Computed values

We ran HISS on an In substitutional on Si in Zr$_3$SiN (Cmcm) (1-in-6 replacement) and found that its density of electronic states g(E) within roughly 0.4 eV on either side of the Fermi level is 0.359 states/eV per atom.
When Nb3Au2 (I4/mmm) is calculated with MS2, the density of electronic states g(E) within roughly 0.4 eV on either side of the Fermi level is 0.649 states/eV per atom.